Calculated properties

Q: What does OFR2 give for ZrRuAg2 (space group P4/mmm) (remark: doubtful)?
A: The mean Fermi velocity is 4.863 10⁵ m/s.

Task: estimate the v2-sregTM result for NiAs-type ScTe (remark: doubtful).
Answer: mean Fermi velocity 2.913 10⁵ m/s

Task: estimate the r²SCAN+rVV10 result for NiAs-type TiSe (+1% biaxial strain in the (11-20) plane) (remark: doubtful).
Answer: mean Fermi velocity 2.430 10⁵ m/s

Q: What does BEEF-vdW give for Ir2InSn (space group P4/mmm) (remark: doubtful)?
A: The mean Fermi velocity is 7.992 10⁵ m/s.

Q: What does MN15-L give for RbSi (space group P3m1) (remark: doubtful)?
A: The mean Fermi velocity is 3.130 10⁵ m/s.

Q: What does HSE06 give for ZrS (space group P4/nmm) (-1.6% biaxial strain in the (110) plane) (remark: doubtful)?
A: The mean Fermi velocity is 5.381 10⁵ m/s.

Q: What does GGA-PBEsol give for cubic Ir3Ru (space group Pm-3m) (remark: doubtful)?
A: The mean Fermi velocity is 6.519 10⁵ m/s.

Task: estimate the r²SCAN result for L1₂-ordered Pt3Ag (+0.8% uniaxial strain along [001]).
Answer: mean Fermi velocity 4.374 10⁵ m/s, energy relative to the unstrained cell 0.375 meV/atom and uniaxial stress, positive in tension 0.913 GPa